Calculated properties

formula & space group & system & theory & remark & result \\
\hline
Cu & Fm-3m & cleavage along a (111) plane doped with V at Cu sites, Γ_V = 4.52 nm⁻² (1 per 4 primitive 2D cells), cell charge q = 0, cleaved between atomic planes spaced by 2.06 Å & r2SCAN & not checked against measurements & rigid ΔW_sep per V atom (doped minus pure crystal) 0.19 eV; theoretical cohesive strength for rigid-block separation 23.1 GPa; relative shift of the maximum traction from the pure-crystal value 3.9 % \\
Hf0.5Zr0.5O2 (polar orthorhombic Pca2₁) doped with Sc on 6.25% of the cation sublattice and charge-balanced by vacancies on 1.56% of O sites & - & ε_biax = -2%, (001) film, one Hf15Zr15Sc2O63 SQS, monodomain, axes: 1 long, 3 along P (P = 0 in fluorite) & r2SCAN & not checked against measurements; functionals disagree widely & piezoelectric stress coefficient e33 -0.52 C m⁻² \\
T-phase (P42/nmc) HfO2 (110) film with 4 layers of metal ions and vacuum on both sides & - & top and bottom surfaces each with 2 H2O added per 26 Å², Miller indices of the 3.6 × 3.6 × 5.2 Å cell & HSE06 on r2SCAN+rVV10 geometries & not checked against measurements; sensitive to the arrangement of H & magnitude of the vacuum-level offset between the two faces 0.00 eV \\
amorphous InGaZnO4 quenched at 3 K/ps & - & O atom (bonded to 1 Ga and 2 Zn; to 1 In, 1 Ga and 2 Zn without the defect; 3.56 Å from the defect) at an O vacancy holding one H (charge -1; as H on metal; the missing O was bonded to 2 In, 1 Ga and 1 Zn; nearest metals Zn at 1.7 Å, Ga at 1.7 Å, In at 2.0 Å, In at 2.3 Å and Zn at 3.2 Å) & r2SCAN & such values missed their lab check; a learned potential made the glass; it may ionize in a larger cell; metals trap two of the electrons, and in HSE06 such forms are almost never as stable as charge +1 & ¹⁷O quadrupolar coupling constant C_Q 3.84 MHz; asymmetry parameter η of the electric field gradient tensor 0.72 \\
amorphous Si3N4 with surface densities of 4.3 NH2 and 4.3 NH per nm² & - & bis(ethylcyclopentadienyl)ruthenium adsorbed on a full inhibitor layer of acetic acid (bound by AcOH + NH2* → C2H3O2* + NH3; 4.3 per nm²), supercell area 1.16 nm², p_gas = 10 Pa & transition-state theory on optB88-vdW//r2SCAN+rVV10 & not checked against measurements; one patch of a glass that a learned potential made; the slab has a lower form; with estimated vibrations & log10 θeq of the intact molecule at 250 °C, neglecting reactions -5.2 \\
zinc-blende GaSb & F-43m & interstitial As & HSE06 & - & dNN(As–Ga) at q = +1 2.33 Å; dNN(As–Ga) at q = 0 2.37 Å; dNN(As–Ga) at q = -1 2.32 Å \\
alpha-GaN & - & B_{Ga}–F_{N} pair, charge +2, Cs symmetry, local vibrational mode: the 5th highest of 9, mostly of atoms other than the defect's B and F, in a phonon gap & r2SCAN & its lab check passed, but had no case like this & harmonic wavenumber shift Δν for ¹⁵N-for-¹⁴N substitution at one nitrogen atom 1.53 Å from the defect's boron -8.6 1/cm \\
gas-phase reaction NCCHO → HCN + CO & - & - & rev-vdW-DF2//PBE0-D3(BJ) & the same calculation in ωB97M-V missed its lab check on main-group barriers & ΔH‡(298 K), single step 248.7 kJ mol⁻¹ \\
SiGe (F-43m) with Pb on 3.12% of the Ge sites (7.3×10²⁰ cm⁻³) & - & ordered alloy, periodic array of neutral dopants, at the undoped r2SCAN lattice, no spin-orbit coupling & TASK on r2SCAN geometries & the same calculation in HSE06 missed its lab check & calculated ΔEg on doping (host-like band edges) -0.056 eV \\
CH2NH on Si-terminated NbSi2(10-12) & - & - & rev-vdW-DF2 & this method missed its lab check on binding energies & ΔG_ads (harmonic approximation, 200 °C, 10 Pa) -0.55 eV; ΔG_ads (harmonic approximation, 300 °C, 10 Pa) -0.27 eV; ΔG_ads (harmonic approximation, 400 °C, 10 Pa) 0.00 eV \\
the reaction CHCHCHCH* → CHCHCHC* + H* on Mo(110) & - & - & optB88-vdW//rev-vdW-DF2 & the same calculation in rev-vdW-DF2 missed its lab check & Ea from the adsorbed reactant 0.56 eV \\
Si in place of one Ni atom 2.0 Å below the ferromagnetic Ni(111) surface & - & - & BEEF-vdW on rescaled rev-vdW-DF2 geometries & the same calculation in rev-vdW-DF2 missed its lab check on pure metals & energy to replace one nickel atom with silicon, using solid silicon and ferromagnetic solid nickel as reservoirs -1.52 eV; solute segregation energy (zero at the corresponding site 4.0 Å deep, negative where this site is more stable) -0.05 eV \\